Simulation summary

formula  symmetry  case  theory  remark  result
In4Al2N3P3  P3m1, #156  -  DFT-PBEsol  -  mean density of states in a window of roughly ±0.4 eV centred on EF 0.084 states/eV per atom
NbTaAl  P63/mmc, #194  -  mBEEF  -  E_form -0.19 eV/atom
CdMg3Se2Te2  R3m, #160  P = 2 GPa  DFT-r2SCAN  -  calculated E_gap 1.88 eV
Co3Ni5  P4/mmm  on the lattice of Co3Cu5  PBEsol+DMFT  -  largest persistent d-electron local moment in the paramagnet 1.203 μB; largest unscreened (instantaneous) d-shell local moment 1.737 μB; effective mass enhancement 2.725
Ag3In4Sn  P4mm, #99  -  DFT-r2SCAN  doubtful  mean density of states in a window of roughly ±0.2 eV centred on EF 0.328 states/eV per atom
Ti4GaC2O  P-6m2, #187  -  DFT-PBEsol  -  mean density of states in a window of roughly ±0.2 eV centred on EF 0.368 states/eV per atom; Hill-averaged shear modulus GH 136.2 GPa; Hill Young's modulus EH 328.8 GPa; second-order elastic constant C11 389.0 GPa; second-order elastic constant C12 90.08 GPa; second-order elastic constant C13 92.45 GPa
Ti4ZnRh  P4/nmm, #129  ε_[110] = +0.75%, uniaxial  PET-OMAD-S (machine-learned potential)  -  strain energy per atom 0.329 meV per atom; applied uniaxial stress (σ > 0 for tension) 0.926 GPa
PtV2Ge4  R-3m, #166  -  DFT-PBEsol  doubtful: it relaxed to a cell whose proportions differ from the given one's by over 8%  mean density of states in a window of roughly ±0.2 eV centred on EF 0.647 states/eV per atom; spin polarization around the Fermi energy 6.58 %; maximum site-projected spin moment 0.155 μB
YPd5Al4  P4/mmm  +0.75% uniaxial strain along [100]  MACE-MPA-0 (machine-learned potential)  -  V/N 15.8 Å^3/atom
Sc4Rh3Cu  P4/mmm, #123  -  DFT-r2SCAN  -  lattice constant a 3.203 Å; c lattice constant 13.07 Å; mass density 6.834 g/cc; mean nearest-neighbour distance 2.789 Å
Ba2SH2  I4/mmm, #139  -  DFT-PBEsol  doubtful  hole effective mass mh* harmonically averaged over directions 1.410 m₀
V2Cu  P-3m1, #164  -  DFT-r2SCAN  -  V/N 12.8 Å^3/atom
ordered Ba0.5Sr0.5In  R3m, #160  -  WC  -  compression modulus 22 GPa
Sc2FeCo3  R-3m, #166  -  AM05  -  V/N 13.0 Å^3/atom
V3Al  Cmcm, #63  -  DFT-PBEsol  -  Hill-averaged shear modulus GH 59.99 GPa; Hill Young's modulus EH 161.2 GPa; Hill-averaged Poisson ratio 0.344; vL (polycrystal) 6.734 km s⁻¹; S-wave velocity of the polycrystalline material 3.288 km s⁻¹; Debye characteristic temperature from elastic data 462.4 K
Cu3AsTe4  Pmn21  -  DFT-r2SCAN  -  V/N 26.4 Å^3/atom
ScNiGa  P-62m  -3% uniaxial strain along [1-100]  PET-OMat-S (machine-learned potential)  -  strain energy per atom 4.818 meV per atom; applied uniaxial stress (σ > 0 for tension) -3.162 GPa
VMn2Ge  P4/mmm, #123  -  DFT (LDA)  doubtful: it includes the strain energy of another functional's geometry  E_form -0.26 eV/atom
Ge3Si4C3  R3m, #160  P = 1.5 GPa  DFT-r2SCAN  -  volume strain εV -1.294 %
SnBi4S7  P-3m1, #164  -  SCAN+rVV10  doubtful  hole effective mass mh* harmonically averaged over directions 0.607 m₀
ordered NaBr0.5I0.5  P4/mmm, #123  -  DFT (LDA)  -  V/N 27.8 Å^3/atom
C6Al2Cl10N2S4  P-1, #2  ε_[001] = +1%, uniaxial  r2SCAN+D4  doubtful  me* 2.21 m₀
Hf8NiCu3  P4/mmm, #123  -  DFT-PBEsol  -  V/N 17.8 Å^3/atom
CaMgCu2Sb2  P-3m1, #164  -  DFT-HSE06  doubtful: it includes the strain energy of another functional's geometry  E_form -0.55 eV/atom